ordered Li3MoI4.5Br1.5 [P-62m]
functional: r2SCAN+D4
density: 4.48 g/cm³

Li2AgAl [F-43m]
functional: r2SCAN meta-GGA
shear modulus: 30 GPa
Young's modulus: 77 GPa